1. amorphous indium gallium zinc oxide with an atomic ratio of In:Ga:Zn = 3:1:1, In atom (with a share of the trapped electrons; neighbours O at 2.12, 2.17 and 2.33 Å; nearest metal Zn at 2.62 Å; 2.9 Å from the defect) at interstitial H (charge -1; as a hydroxyl; nearest metals Zn at 2.5 Å, Ga at 2.7 Å, In at 2.7 Å, Zn at 2.7 Å and In at 2.9 Å): LAK ΔSCF on r2SCAN geometries (remark: not checked against measurements; a learned potential made the glass; it may ionize in a larger cell; metals trap two of the electrons, and in HSE06 such forms are almost never as stable as charge +1; without the cell's charged background, about 0.2 eV higher per unit of positive charge) core-electron binding energy shift ΔCEBE of In 3d from the In mean in the defect-free film -0.58 eV
2. amorphous In-Zn-O with In:Zn = 2:1, In atom (neighbours O at 2.10, 2.10 and 2.12 Å; H at 1.87 and 1.89 Å; nearest metal In at 3.15 Å; 1.7 Å from the defect) at an O vacancy holding two H (charge 0; as two H on metals; the missing O was bonded to 4 In; nearest metals In at 1.7 Å, In at 2.4 Å, In at 2.4 Å, In at 2.8 Å and Zn at 3.7 Å): r2SCAN ΔSCF (remark: not checked against measurements; a learned potential made the glass; includes a lasting rearrangement of the glass) core-electron binding energy shift ΔCEBE of In 3d from the In mean in the defect-free film 0.22 eV
3. amorphous indium gallium zinc oxide with an atomic ratio of In:Ga:Zn = 10:1:1, In atom (neighbours O at 2.13, 2.15, 2.18, 2.36 and 2.41 Å; H at 1.84 Å; nearest metal In at 3.00 Å; 1.84 Å from the defect) at an O vacancy holding one H (charge -1; as H on metal; the missing O was bonded to 3 In; nearest metals In at 1.8 Å, In at 2.2 Å, In at 2.2 Å, In at 2.9 Å and In at 3.6 Å): LAK ΔSCF on r2SCAN geometries (remark: not checked against measurements; a learned potential made the glass; it may ionize in a larger cell; metals trap two of the electrons, and in HSE06 such forms are almost never as stable as charge +1; without the cell's charged background, about 0.2 eV higher per unit of positive charge) core-electron binding energy shift ΔCEBE of In 3d from the In mean in the defect-free film 0.06 eV
4. amorphous HfO2 on amorphous InGa3Zn2O8, In atom (bonded to 6 O at 2.09 to 2.38 Å; 2.3 Å from the defect's centre; 2.8 Å into the amorphous InGa3Zn2O8 from the interface) at interstitial H (charge +1; 0.9 Å into the amorphous InGa3Zn2O8 from the interface) in a stack: HSE06 ΔSCF (remark: atoms' shifts narrowly missed their lab check; one small model of the interface) In 3d binding energy shift relative to the average inside the defect-free amorphous InGa₃Zn₂O₈ 0.64 eV
5. amorphous In-Ga-O with In:Ga = 2:1, In atom (with a share of the trapped electrons; neighbours O at 2.14, 2.15, 2.24, 2.37 and 2.50 Å; nearest metal In at 2.77 Å; 2.98 Å from the defect) at interstitial H (charge -1; as a hydroxyl; nearest metals Ga at 2.4 Å, In at 2.7 Å, In at 2.8 Å, Ga at 2.8 Å and In at 3.0 Å): r2SCAN ΔSCF (remark: not checked against measurements; a learned potential made the glass; it may ionize in a larger cell; metals trap two of the electrons, and in HSE06 such forms are almost never as stable as charge +1; without the cell's charged background, about 0.2 eV higher per unit of positive charge) core-electron binding energy shift ΔCEBE of In 3d from the In mean in the defect-free film -0.51 eV
6. amorphous In-Zn oxide (In:Zn = 1:2), In atom (with a share of the trapped electrons; neighbours O at 2.19, 2.20, 2.21, 2.26 and 2.28 Å; nearest metal Zn at 2.82 Å; 6.67 Å from the defect) at interstitial H (charge -1; as a hydroxyl; nearest metals Zn at 2.7 Å, In at 2.7 Å, Zn at 2.8 Å, Zn at 3.1 Å and Zn at 3.1 Å): r2SCAN ΔSCF (remark: not checked against measurements; a learned potential made the glass; it may ionize in a larger cell; metals trap two of the electrons, and in HSE06 such forms are almost never as stable as charge +1; includes a lasting rearrangement of the glass; without the cell's charged background, about 0.2 eV higher per unit of positive charge) core-electron binding energy shift ΔCEBE of In 3d from the In mean in the defect-free film -0.33 eV
7. amorphous indium gallium zinc oxide with an atomic ratio of In:Ga:Zn = 5:1:6, In atom (with a share of the trapped electrons; neighbours O at 2.09, 2.09, 2.20 and 2.47 Å; nearest metal Zn at 2.66 Å; 1.92 Å from the defect) at an O vacancy holding one H (charge -1; as H on metal; the missing O was bonded to 2 In and 2 Zn; nearest metals Zn at 1.8 Å, In at 1.9 Å, In at 1.9 Å, Zn at 2.5 Å and Zn at 3.1 Å): r2SCAN ΔSCF (remark: not checked against measurements; a learned potential made the glass; the structure isn't a minimum in HSE06; metals trap two of the electrons, and in HSE06 such forms are almost never as stable as charge +1; without the cell's charged background, about 0.2 eV higher per unit of positive charge) core-electron binding energy shift ΔCEBE of In 3d from the In mean in the defect-free film 0.07 eV
8. amorphous In-Zn-O with In:Zn = 5:1, In atom (with a share of the trapped electrons; neighbours O at 2.12, 2.14, 2.17 and 2.19 Å; nearest metal In at 3.05 Å; 2.12 Å from the defect) at an O vacancy (charge 0; the missing O was bonded to 2 In and 1 Zn; nearest metals In at 1.2 Å, In at 2.1 Å, Zn at 2.2 Å, Zn at 3.1 Å and In at 3.4 Å): LAK ΔSCF on r2SCAN geometries (remark: not checked against measurements; a learned potential made the glass) core-electron binding energy shift ΔCEBE of In 3d from the In mean in the defect-free film -0.22 eV
9. amorphous In-Ga-Zn oxide (In:Ga:Zn = 2:1:1), In atom (with a share of the trapped electrons; neighbours O at 2.19, 2.22, 2.23 and 2.27 Å; H at 2.06 Å; nearest metal In at 2.79 Å; 1.83 Å from the defect) at an O vacancy holding one H (charge -1; as H on metal; the missing O was bonded to 3 In and 1 Zn; nearest metals In at 1.8 Å, In at 2.1 Å, Zn at 2.2 Å, In at 2.3 Å and Ga at 3.2 Å): HSE06 ΔSCF on r2SCAN geometries (remark: not checked against measurements; a learned potential made the glass; it may ionize in a larger cell; metals trap two of the electrons, and in HSE06 such forms are almost never as stable as charge +1; without the cell's charged background, about 0.2 eV higher per unit of positive charge) core-electron binding energy shift ΔCEBE of In 3d from the In mean in the defect-free film -0.70 eV
10. amorphous InGaZnO4, metal atom (of those within 4 Å) whose 1s level changes most at interstitial H (charge +1): HSE06 ΔSCF on r2SCAN geometries (remark: not checked against measurements; a learned potential made the glass; without the cell's charged background, about 0.2 eV higher per unit of positive charge; some sites include a lasting rearrangement of the glass) min. ΔBE(In 3d) (13 In sites, vs. mean In BE of the defect-free film) -0.65 eV, Eb(In 3d, highest of 13 In sites) − Eb(In 3d, defect-free film mean) 0.68 eV, In 3d XPS binding-energy shift from the element's average in the defect-free film (mean over the 6 sites 6-fold coordinated by O) -0.13 eV
11. amorphous In-Zn-O with In:Zn = 1:1, In atom (neighbours O at 2.05, 2.11, 2.12, 2.22 and 2.41 Å; nearest metal Zn at 3.01 Å; 2.38 Å from the defect) at interstitial H (charge +1; as a hydroxyl; nearest metals In at 2.4 Å, Zn at 2.4 Å, In at 2.7 Å, Zn at 2.7 Å and In at 2.7 Å): r2SCAN ΔSCF (remark: not checked against measurements; a learned potential made the glass; without the cell's charged background, about 0.2 eV higher per unit of positive charge) core-electron binding energy shift ΔCEBE of In 3d from the In mean in the defect-free film 0.28 eV
12. amorphous indium gallium zinc oxide with an atomic ratio of In:Ga:Zn = 2:1:3, In atom (with a share of the trapped electrons; neighbours O at 2.16, 2.19, 2.25 and 2.35 Å; nearest metal Zn at 2.81 Å; 1.76 Å from the defect) at an O vacancy (charge 0; the missing O was bonded to 2 In and 2 Zn; nearest metals Zn at 1.4 Å, In at 1.8 Å, Zn at 1.9 Å, In at 2.5 Å and In at 3.5 Å): r2SCAN ΔSCF (remark: not checked against measurements; a learned potential made the glass) core-electron binding energy shift ΔCEBE of In 3d from the In mean in the defect-free film -0.01 eV
13. amorphous indium gallium zinc oxide with an atomic ratio of In:Ga:Zn = 1:3:2, In atom (neighbours O at 2.09, 2.09, 2.14, 2.18 and 2.21 Å; nearest metal Ga at 3.25 Å; 2.48 Å from the defect) at interstitial H (charge +1; as a hydroxyl; nearest metals Zn at 2.4 Å, In at 2.5 Å, Zn at 2.6 Å, Ga at 2.8 Å and Zn at 3.5 Å): LAK ΔSCF on r2SCAN geometries (remark: not checked against measurements; a learned potential made the glass; without the cell's charged background, about 0.2 eV higher per unit of positive charge) core-electron binding energy shift ΔCEBE of In 3d from the In mean in the defect-free film 0.39 eV
14. indium phosphide, Se–C defect pair (SeP–CP), charge 0, atom: In with 1 C at 2.20 Å, 2 P at 2.58 Å and 1 Se at 2.80 Å, 2.2 Å from the defect: PBEsol ΔSCF on r2SCAN geometries (remark: such values missed their lab check, which had only other elements; one k-point can split like atoms by about 0.3 eV) In 3d core-level shift relative to the perfect crystal 0.03 eV
15. amorphous indium gallium zinc oxide with an atomic ratio of In:Ga:Zn = 3:2:1, In atom (neighbours O at 2.08, 2.11, 2.13, 2.31 and 2.41 Å; H at 1.94 Å; nearest metal In at 3.12 Å; 1.94 Å from the defect) at an O vacancy holding two H (charge +2; as one H on metal and a hydroxyl; the missing O was bonded to 3 In and 1 Ga; nearest metals In at 2.1 Å, In at 2.2 Å, Ga at 2.4 Å, In at 2.4 Å and Ga at 3.7 Å): LAK ΔSCF on r2SCAN geometries (remark: not checked against measurements; a learned potential made the glass; without the cell's charged background, about 0.2 eV higher per unit of positive charge) core-electron binding energy shift ΔCEBE of In 3d from the In mean in the defect-free film 0.14 eV
16. amorphous In-Ga-O with In:Ga = 1:2, In atom (with a share of the trapped electrons; neighbours O at 2.09, 2.17, 2.17, 2.23 and 2.35 Å; nearest metal Ga at 2.73 Å; 4.86 Å from the defect) at interstitial H (charge -1; as a hydroxyl; nearest metals Ga at 2.4 Å, Ga at 2.5 Å, Ga at 2.5 Å, In at 2.9 Å and Ga at 3.2 Å): r2SCAN ΔSCF (remark: not checked against measurements; a learned potential made the glass; metals trap two of the electrons, and in HSE06 such forms are almost never as stable as charge +1; without the cell's charged background, about 0.2 eV higher per unit of positive charge) core-electron binding energy shift ΔCEBE of In 3d from the In mean in the defect-free film -0.71 eV